| formula | system | theory | remark | thermochemical threshold at 0 K [eV] |
|---|---|---|---|---|
| the gas-phase dissociative electron attachment e⁻ + WOBr3 → WOBr2⁻ + Br | - | CCSD(T)//ωB97X-D3(BJ) | not checked against measurements; some of this molecule's thresholds have a large triples correction | 1.03 |
| the gas-phase ion-pair formation e⁻ + GeHFCl2 → GeFCl2⁺ + H⁻ + e⁻ | - | ωB97M-V//ωB97X-D3(BJ) | not checked against measurements | 11.49 |
| the gas-phase ion-pair formation e⁻ + Co(OH) → Co⁺ + OH⁻ + e⁻ | - | CCSD(T)//ωB97X-D3(BJ) | not checked against measurements | 9.39 |
| the gas-phase dissociative electron attachment e⁻ + SiHMeCl2 → SiMeCl2⁻ + H | - | B2GP-PLYP-D3(BJ)//ωB97X-D3(BJ) | not checked against measurements | 1.72 |
| reaction HfI4(g) + e⁻ → HfI3⁺(g) + I(g) + 2e⁻ | - | PBE0-D3(BJ)//ωB97X-D3(BJ) | not checked against measurements | 10.98 |
| dissociative (e,2e) reaction of gas-phase CrOCl leading to neutral CrO and the Cl⁺ ion | - | CCSD(T)//ωB97X-D3(BJ) | not checked against measurements; some of this molecule's thresholds have a large triples correction | 17.40 |
| SiH⁻ formation by dissociative electron capture in gaseous SiH(vinyl) with loss of a C2H3 radical | - | r2SCAN-D4//ωB97X-D3(BJ) | not checked against measurements | 1.92 |
| gas-phase dissociative ionization e⁻ + Mg(SMe)2 → Mg(SMe)⁺ + SMe + 2 e⁻ | - | CCSD(T)//ωB97X-D3(BJ) | not checked against measurements | 10.28 |
| electron-impact cracking of Mo(CO)(N2) gas to Mo(N2)⁺ + CO + 2e⁻ | - | B2GP-PLYP-D3(BJ)//ωB97X-D3(BJ) | not checked against measurements; a ground state's spin is unsure | 7.54 |
| gas-phase O⁺ formation via e⁻ + CaO → Ca + O⁺ + 2e⁻ | - | B2GP-PLYP-D3(BJ)//ωB97X-D3(BJ) | not checked against measurements | 17.50 |
| reaction AlCl(AsH3)(g) + e⁻ → Al(AsH3)⁺(g) + Cl⁻(g) + e⁻ | - | ωB97M-V//ωB97X-D3(BJ) | not checked against measurements | 6.81 |
| gas-phase dissociative ionization e⁻ + WF5(OiPr) → WF4(OiPr)⁺ + F + 2 e⁻ | - | r2SCAN-D4//ωB97X-D3(BJ) | not checked against measurements | 12.58 |
| gas-phase dissociative ionization e⁻ + InH2(hmds) → InH(hmds)⁺ + H + 2 e⁻ | hmds: bis(trimethylsilyl)amido | r2SCAN-D4//ωB97X-D3(BJ) | not checked against measurements | 8.77 |
| gas-phase dissociative electron attachment e⁻ + RuMeCl3 → RuMeCl2⁻ + Cl | - | ωB97M-V//ωB97X-D3(BJ) | not checked against measurements; a ground state's spin is unsure | -0.16 |
| dissociative electron ionisation of isolated W(NO) (products: W⁺, NO, 2 e⁻) | - | PBE0-D3(BJ)//ωB97X-D3(BJ) | not checked against measurements; a ground state's spin is unsure | 10.89 |
| gas-phase dissociative electron attachment e⁻ + SeHMe → SeH + CH3⁻ | - | PBE0-D3(BJ)//ωB97X-D3(BJ) | not checked against measurements | 2.72 |
| gas-phase ion-pair formation e⁻ + Ru(EtCp)Me → Ru(EtCp)⁺ + CH3⁻ + e⁻ | - | ωB97M-V//ωB97X-D3(BJ) | not checked against measurements | 8.44 |
| gas-phase ion-pair formation e⁻ + nPrCOOH → nPr⁺ (rearranged) + HOCO⁻ + e⁻ | parent molecule: butyric acid | CCSD(T)//ωB97X-D3(BJ) | not checked against measurements | 9.80 |
| gas-phase dissociative ionization e⁻ + Si(NH2)(OMe)3 → Si(OMe)3 + NH2⁺ + 2 e⁻ | - | B2GP-PLYP-D3(BJ)//ωB97X-D3(BJ) | not checked against measurements | 15.95 |
| the gas-phase dissociative ionization e⁻ + SiCl3Br → SiCl2Br⁺ + Cl + 2 e⁻ | - | PBE0-D3(BJ)//ωB97X-D3(BJ) | not checked against measurements | 12.35 |
| gas-phase dissociative ionization e⁻ + MoCpH(CO) → MoH(CO) + Cp⁺ + 2 e⁻ | - | B2GP-PLYP-D3(BJ)//ωB97X-D3(BJ) | not checked against measurements | 12.63 |
| the gas-phase dissociative electron attachment e⁻ + GaClBr2 → GaBr2⁻ + Cl | - | CCSD(T)//ωB97X-D3(BJ) | not checked against measurements | 0.92 |
| Cl-loss channel forming CClI2⁻ in DEA to gaseous CCl2I2 | - | ωB97M-V//ωB97X-D3(BJ) | not checked against measurements | 0.60 |
| gas-phase DEA channel AlH(NH3) + e⁻ → AlH⁻ + NH3 | - | CCSD(T)//ωB97X-D3(BJ) | not checked against measurements | 0.31 |
| dissociative (e,2e) reaction of gas-phase BHBr2 leading to neutral BBr2 and the H⁺ ion | - | r2SCAN-D4//ωB97X-D3(BJ) | not checked against measurements | 17.76 |
| gas-phase dissociative ionization e⁻ + MnMe(CO)2 → MnMe(CO) + CO⁺ + 2 e⁻ | - | PBE0-D3(BJ)//ωB97X-D3(BJ) | not checked against measurements; a structure keeps a stray imaginary mode | 14.66 |
| gas-phase dissociative electron attachment e⁻ + 1-C4H8 → CH3CHCHCH2 + H⁻ | parent molecule: 1-butene | CCSD(T)//ωB97X-D3(BJ) | not checked against measurements | 2.85 |
| the gas-phase ion-pair formation e⁻ + AlCpH2 → AlCpH⁺ + H⁻ + e⁻ | - | B2GP-PLYP-D3(BJ)//ωB97X-D3(BJ) | not checked against measurements | 8.08 |
| gas-phase dissociative electron attachment e⁻ + Zr(vinyl)4 → Zr(vinyl)3⁻ (rearranged) + C2H3 | - | ωB97M-V//ωB97X-D3(BJ) | not checked against measurements; a ground state's spin is unsure | 2.90 |
| reaction HfH3Cl(g) + e⁻ → HfH2Cl⁺(g) + H(g) + 2e⁻ | - | PBE0-D3(BJ)//ωB97X-D3(BJ) | not checked against measurements | 10.61 |
| gas-phase dissociative ionization e⁻ + Ir(acac)2 → Ir(acac) + acac⁺ (rearranged) + 2 e⁻ | acac: acetylacetonato | B2GP-PLYP-D3(BJ)//ωB97X-D3(BJ) | not checked against measurements | 13.45 |
| F-loss channel forming CF3CFCN⁻ in DEA to gaseous C2F5CN | parent molecule: pentafluoropropionitrile | ωB97M-V//ωB97X-D3(BJ) | not checked against measurements | 1.87 |